First-principles data

Compound & Symmetry & System & Theory & Remark & Result \\
\hline
gas-phase protolysis RhCp(CO)2 + HBr → RhBr(CO)$_2$ + CpH & - & - & transition-state theory with Eckart tunneling on r²SCAN-D4//ωB97X-D3(BJ) & the same calculation in ωB97M-V missed its lab check on rates; a lower saddle may exist & log10 rate constant (cm3 molecule-1 s-1, 100 °C, high-P limit) -24.7; log10 rate constant (cm3 molecule-1 s-1, 200 °C, high-P limit) -22.4; log10 rate constant (cm3 molecule-1 s-1, 300 °C, high-P limit) -20.8; log10 rate constant (cm3 molecule-1 s-1, 400 °C, high-P limit) -19.8 \\
chlorinated α-Al2O3(0001), with 5.1 terminal Cl and 5.1 bridging OH per nm² & - & reaction O-H* + SiCl4 → O-SiCl3* + HCl (first ligand exchange), 1.37 nm² cell & transition-state theory on rev-vdW-DF2//r²SCAN+rVV10 & r2SCAN+rVV10 missed its lab check on barriers & log10(k$_f$/s⁻¹) at 300 °C starting from the adsorbed pre-reaction complex -13.6; log10(k$_f$/s⁻¹) at 400 °C starting from the adsorbed pre-reaction complex -10.0 \\
Ta2N & P-31m & Be migration by the vacancy mechanism, on Ta's site, paired with a vacancy of Ta & RPBE on r²SCAN geometries & the same calculation in r2SCAN missed its lab check & activation energy of diffusion at a fixed vacancy concentration 2.63 eV \\
bilayer of GaSe-type GaInTe2 (Te-Ga-In-Te from the bottom) sliding from AbbA BaaB to AbbA CbbC stacking & - & stacking notation starts at the bottom, capitals mark anions & r²SCAN+rVV10 & not checked against measurements; the shear stress is rough & peak interlayer shear stress (out of AbbA BaaB stacking) 261 MPa \\
Si & - & F–As complex (F$_{i}$–As$_{Si}$), overall spin moment 0 μB when the defect charge is +2, 1 μB when it is +1 & HISS & one charge is never the lowest (negative U); the pair isn't bound at some charges; such values missed their lab check & vertical emission energy for radiative capture of an electron by the defect in charge state +2 0.34 eV; vertical photoionization energy for electron emission from charge state +1 0.76 eV; photon energy of vertical emission on hole capture at charge +1, if radiative 0.66 eV; vertical valence-band-to-defect transition energy, initial charge +2 1.09 eV \\
CO$_2$* → CO* + O* on Ir(211) precovered with 7.3 × 10¹⁴ CO cm⁻² & - & 1.09 nm² surface supercell & r²SCAN+rVV10//rev-vdW-DF2 & the same calculation in rev-vdW-DF2 missed its lab check on clean surfaces' barriers; the layer rearranges into a higher form than its reference, and a lower one may exist; the layer has a lower arrangement that the search missed; the barrier may be too high, as the path starts above the reactants' lowest state; counts from the reactant's rearranged layer & reverse barrier referenced to the products adsorbed separately 1.55 eV \\
bare r-TiO$_2$(110) (rutile phase) & - & surface Ti atom (bonded to 5 O, and to N of the adsorbate; 1.2 Å below the adsorbate-free surface's top heavy atom; one of 2 alike) beside the adsorbed product of the step N2H4 → NHNH2* + H* (N2H4 dissociates at a bond to H), 0.87 nm⁻² coverage & PBEsol ΔSCF on r²SCAN+rVV10 geometries & the product may have lower forms; less sure for a transition metal in a compound & ΔE$_B$(Ti 2p3/2) relative to the substrate line -0.10 eV \\
amorphous In-Ga-Zn oxide (In:Ga:Zn = 2:3:1) & - & In atom (bonded to 6 O; 3.48 Å from the defect) at interstitial H (charge -1; as a hydroxyl; nearest metals Ga at 2.6 Å, Ga at 2.6 Å, Ga at 2.8 Å, Ga at 3.4 Å and Zn at 3.4 Å) & r2SCAN & such values missed their lab check, which had only other elements; a learned potential made the glass; it may ionize in a larger cell; metals trap two of the electrons, and in HSE06 such forms are almost never as stable as charge +1 & ¹¹⁵In quadrupolar coupling constant C_Q 206 MHz; EFG asymmetry parameter η 0.10 \\